Calculated properties

| crystal | space group | theory | lattice constant a [Å] | lattice constant c [Å] | density [g/cm³] | mean distance to the nearest neighbour [Å] | shortest distance from O to its first shell of neighbours [Å] | longest distance from O to its first shell of neighbours [Å] |
|---|---|---|---|---|---|---|---|---|
| CuCdInO$_{3}$ | P3m1 | DFT (r2SCAN) | 3.304 | 7.833 | 7.599 | 2.202 | 2.135 | 2.489 |